Computed values

Co1 In6 (No. 123), zinc-for-indium substitution (site 1 of 3), 1 of 24 replaced
functional: DFT-LDA
remark: doubtful: it includes the strain energy of another functional's geometry
substitution energy: 0.3 eV

As1 B3 In3 P5 (No. 156), cadmium-for-indium substitution (site 2 of 3), 1 of 9 replaced
functional: PET-OMat-S (machine-learned potential)
substitution energy: 0.2 eV

β-CuCNS (R3m), In substituting for Cu, 1 in 8
functional: GGA-PBEsol
substitution energy: 1.0 eV

rhombohedral Sb (R-3m), Ni substituting for Sb, 1 in 32
functional: GGA-PBEsol
substitution energy: 0.9 eV

BaSF (C2/m), La substituting for Ba, 1 in 8
functional: HSE
substitution energy: -0.3 eV

Hf1 Mg1 Mn1 Se4 (No. 74), silver-for-manganese substitution, 1 of 4 replaced
functional: r2SCAN+rVV10
remark: doubtful: it includes the strain energy of another functional's geometry
substitution energy: 2.1 eV

As1 Nb3 P5 Ta3 (No. 1), hafnium-for-tantalum substitution (next to 4 As and 2 P), 1 of 12 replaced
functional: rev-vdW-DF2
remark: doubtful: it includes the strain energy of another functional's geometry
substitution energy: -0.5 eV

Al6 Cu2 Ru1 (No. 164), silver-for-copper substitution, 1 of 8 replaced
functional: HSE
substitution energy: 0.4 eV

Ba2BiTaO6 (R-3), Co substituting for Bi, 1 in 4
functional: r²SCAN
remark: doubtful
substitution energy: 0.9 eV

Au1 Bi1 Ni1 (No. 216), aluminum-for-nickel substitution, 1 of 8 replaced
functional: HSE
remark: doubtful: it includes the strain energy of another functional's geometry
substitution energy: -0.1 eV

Al2 Se4 Sr1 (No. 66), germanium-for-aluminum substitution, 1 of 16 replaced
functional: r²SCAN
substitution energy: 2.8 eV

Cd1 Pb2 Se4 Sn1 (No. 10), aluminum-for-cadmium substitution, 1 of 4 replaced
functional: r²SCAN
substitution energy: 0.5 eV